Calculated properties

formula	space group	method	result
alpha-KNO₃	-	r2SCAN + SOC	spin-splitting energy ΔE (VB) 0.00 meV; α (VB spin splitting) 0.00 eV Å; conduction-band spin splitting 0.00 meV; k-linear conduction-band spin-splitting coefficient 0.00 eV Å
Be₂H₅K	C2	r2SCAN + SOC	spin-splitting energy ΔE (VB) 0.00 meV; conduction-band spin splitting 0.00 meV
Cl₆RbYZn	P-31c	r2SCAN + SOC	spin-splitting energy ΔE (VB) 0.00 meV; α (VB spin splitting) 0.00 eV Å; conduction-band spin splitting 0.00 meV; k-linear conduction-band spin-splitting coefficient 0.00 eV Å
KNpO4	P21/c	r2SCAN + SOC	spin-splitting energy ΔE (VB) 0.00 meV; α (VB spin splitting) 0.00 eV Å; conduction-band spin splitting 0.00 meV; k-linear conduction-band spin-splitting coefficient 0.00 eV Å
C₁₈H₂₄Br₄I₂S₈	C2/m	r2SCAN + SOC	spin-splitting energy ΔE (VB) 0.00 meV; α (VB spin splitting) 0.00 eV Å; conduction-band spin splitting 0.00 meV; k-linear conduction-band spin-splitting coefficient 0.00 eV Å
Na4H3Cl	R-3m	r2SCAN + SOC	spin-splitting energy ΔE (VB) 0.00 meV; α (VB spin splitting) 0.00 eV Å; conduction-band spin splitting 0.00 meV; k-linear conduction-band spin-splitting coefficient 0.00 eV Å
C₇H₂₀Cl₃CoN₄O₅	Pc	r2SCAN + SOC	spin-splitting energy ΔE (VB) 2 meV; conduction-band spin splitting 0.00 meV
BaPb₂Te₃	Immm	r2SCAN + SOC	spin-splitting energy ΔE (VB) 0.00 meV; α (VB spin splitting) 0.00 eV Å; conduction-band spin splitting 0.00 meV; k-linear conduction-band spin-splitting coefficient 0.00 eV Å
CuFSeSr	P4/nmm	r2SCAN + SOC	spin-splitting energy ΔE (VB) 0.00 meV; α (VB spin splitting) 0.00 eV Å; conduction-band spin splitting 0.00 meV; k-linear conduction-band spin-splitting coefficient 0.00 eV Å
Br₂Cl₄K₂Th	I4/mmm	r2SCAN + SOC	spin-splitting energy ΔE (VB) 0.00 meV; α (VB spin splitting) 0.00 eV Å; conduction-band spin splitting 0.00 meV; k-linear conduction-band spin-splitting coefficient 0.00 eV Å
cotunnite (Cl₂Pb)	Pnma	r2SCAN + SOC	spin-splitting energy ΔE (VB) 0.00 meV; α (VB spin splitting) 0.00 eV Å; conduction-band spin splitting 0.00 meV; k-linear conduction-band spin-splitting coefficient 0.00 eV Å
Cd₂Cs₂PbSe₄	C2/m	r2SCAN + SOC	spin-splitting energy ΔE (VB) 0.00 meV; α (VB spin splitting) 0.00 eV Å; conduction-band spin splitting 0.00 meV; k-linear conduction-band spin-splitting coefficient 0.00 eV Å
AgAlSSe	I2₁2₁2₁	r2SCAN + SOC	spin-splitting energy ΔE (VB) 25 meV; conduction-band spin splitting 0.00 meV
C12H7Br2N	P21	r2SCAN + SOC	spin-splitting energy ΔE (VB) 3 meV; conduction-band spin splitting 0.00 meV
cryolite-type F₆Na₃Sc	-	r2SCAN + SOC	spin-splitting energy ΔE (VB) 0.00 meV; α (VB spin splitting) 0.00 eV Å; conduction-band spin splitting 0.00 meV; k-linear conduction-band spin-splitting coefficient 0.00 eV Å
C₂H₁₀Li₂N₂O₈S₂	C2/c	r2SCAN + SOC	spin-splitting energy ΔE (VB) 0.00 meV; α (VB spin splitting) 0.00 eV Å; conduction-band spin splitting 0.00 meV; k-linear conduction-band spin-splitting coefficient 0.00 eV Å
Cs₂Na₂Te₄Ti	C222	r2SCAN + SOC	spin-splitting energy ΔE (VB) 6 meV; α (VB spin splitting) 0.13 eV Å; conduction-band spin splitting 3 meV
C20H10Cl2N2O2	P-1	r2SCAN + SOC	spin-splitting energy ΔE (VB) 0.00 meV; α (VB spin splitting) 0.00 eV Å; conduction-band spin splitting 0.00 meV; k-linear conduction-band spin-splitting coefficient 0.00 eV Å
AlNi₂SbTi₂	I-42d	r2SCAN + SOC	spin-splitting energy ΔE (VB) 5 meV; conduction-band spin splitting 0.00 meV; k-linear conduction-band spin-splitting coefficient 0.10 eV Å
PtRb₂S₂	Immm	r2SCAN + SOC	spin-splitting energy ΔE (VB) 0.00 meV; α (VB spin splitting) 0.00 eV Å; conduction-band spin splitting 0.00 meV; k-linear conduction-band spin-splitting coefficient 0.00 eV Å
Cl₅MgRbZn	C2/c	r2SCAN + SOC	spin-splitting energy ΔE (VB) 0.00 meV; α (VB spin splitting) 0.00 eV Å; conduction-band spin splitting 0.00 meV; k-linear conduction-band spin-splitting coefficient 0.00 eV Å
In₂S₄Sn	Cmcm	r2SCAN + SOC	spin-splitting energy ΔE (VB) 0.00 meV; α (VB spin splitting) 0.00 eV Å; conduction-band spin splitting 0.00 meV; k-linear conduction-band spin-splitting coefficient 0.00 eV Å
C₂₆H₃₂N₂	P-1	r2SCAN + SOC	spin-splitting energy ΔE (VB) 0.00 meV; α (VB spin splitting) 0.00 eV Å; conduction-band spin splitting 0.00 meV; k-linear conduction-band spin-splitting coefficient 0.00 eV Å
HO₇RbS₂	P2₁/c	r2SCAN + SOC	spin-splitting energy ΔE (VB) 0.00 meV; α (VB spin splitting) 0.00 eV Å; conduction-band spin splitting 0.00 meV; k-linear conduction-band spin-splitting coefficient 0.00 eV Å